Computed values

compound	case	theory	remark	molecular adsorption energy (negative if bound) [eV]
amorphous SiO2 with 4.1 OH per nm²	bis(2,4-dimethylpentadienyl)ruthenium adsorbed, 1.45 nm² cell	ωB97M-V//r2SCAN+rVV10	not checked against measurements; one patch of a glass that a learned potential made; the slab has a lower form	-1.39
bare TiN(100)	MoO2Cl2 adsorbed on a full inhibitor layer of 3-hexyne (bound by hexyne → C6H9* + ½ H2; 2.8 per nm²), less one molecule per cell,, 1.78 nm² cell	r2SCAN+rVV10	not checked against measurements; its electronic state is in doubt	-4.27
amorphous Si3N4 with 4.3 NH2 and 4.3 NH per nm²	tricarbonyl(trimethylenemethane)ruthenium adsorbed on a full inhibitor layer of HCOOH (bound by HCOOH + NH2* → CHO2* + NH3; 4.3 per nm²), 1.16 nm² cell	r2SCAN+rVV10	not checked against measurements; one patch of a glass that a learned potential made; the slab has a lower form	-0.63
bare W(110)	MoO2Cl2 adsorbed on a full inhibitor layer of 3-hexyne (bound by hexyne → C6H9* + ½ H2; 3.4 per nm²), 1.48 nm² cell	r2SCAN+rVV10	not checked against measurements	-0.61
clean Ru(0001) surface	tetrakis(dimethylamido)hafnium adsorbed on a full inhibitor layer of pivalic acid (bound by tBuCOOH → C5H9O2* + ½ H2; 3.8 per nm²), less one molecule per cell,, simulation cell cross-section 1.57 nm²	rev-vdW-DF2//r2SCAN+rVV10	not checked against measurements	-0.84
clean Mo(110) surface	MoOF4 adsorbed on a full inhibitor layer of acetylacetone (enol) (bound by Hacac → C5H7O2* + ½ H2; 3.3 per nm²), less one molecule per cell,, simulation cell cross-section 1.54 nm²	rev-vdW-DF2//r2SCAN+rVV10	not checked against measurements; its electronic state is in doubt	-2.61